[a mean-field microkinetic model on RPBE//rev-vdW-DF2 (worse than guessing on published processes)] thermal atomic layer deposition of iridium from [Ir(C2H4)2(acac)] and N2O on the Ir(111) surface, doses: 10 Pa for 2 s then 100 Pa for 10 s, with 5 s purges, acac: acetylacetonate (remark: this model missed its lab check; depends on steps whose barriers are unknown; the model has no sink for the precursor's carbon, so any that stays limits growth; no growth of Ir; that may be false, as this functional puts deposition too far uphill): net Ir growth per cycle (100 °C) = 0.00 atoms/nm², net Ir growth per cycle (200 °C) = 0.00 atoms/nm², net Ir growth per cycle (300 °C) = -0.074 atoms/nm²